[HLE17] Na2Au2Se3S (space group Amm2): harmonic average of the effective mass of holes over crystal directions = 1.060 m_0
[hybrid DFT (HSE06)] Ti2Cu3Ga (space group R-3m), in the Sc2Cu3Ga lattice: computed VBM–CBM gap = 0.00 eV
[SevenNet-l3i5 (machine-learned potential)] BaMg2As2O8 (space group R-3), under an applied pressure of 6 GPa: mean atomic volume = 12.4 Å3/atom
[DFT-PBEsol] MoB2 (space group I41/amd), in the TaB2 lattice: electronic DOS in a window of about ±0.2 eV centered on the Fermi energy = 0.459 states/eV per atom, direction-averaged Drude plasma frequency = 6.698 eV, basal-plane Drude plasma energy ħω_p = 7.323 eV, intraband plasma energy for polarisation parallel to the c axis = 5.229 eV, ρ × λ (directional average) = 6.900 10⁻¹⁶ Ω m², ρλ perpendicular to the c-axis = 5.903 10⁻¹⁶ Ω m²